DFT results

SevenNet-0 (machine-learned potential) predicts that orthorhombic AlIn4P3Sb2 (Imm2) (at 6 GPa) has a lowest optical phonon at the zone centre (negative if imaginary) of 24.22 cm⁻¹. HSE06 hybrid DFT gives LiAu2ZnAl (P3m1) a lowest optical phonon at the zone centre (negative if imaginary) of 73.84 cm⁻¹.